Task: estimate the r2SCAN meta-GGA result for C13H11Br2N2Sb (space group #8) (under biaxial strain of +1.6% in the (001) plane, other dimensions fixed).
Answer: mean distance to the closest neighbouring atom 1.292 Å, d_min(Br–first shell) 2.728 Å and maximum first-shell bond length around bromine 3.043 Å